First-principles data

formula	symmetry	functional	mass density [g/cm3]	E_hull (compound itself excluded from the hull) [meV/atom]	cohesive energy [eV per atom]	DOS at EF [per eV per atom]
Y8Si3I8	R-3m	PBE	4.33	29	4.17	0.54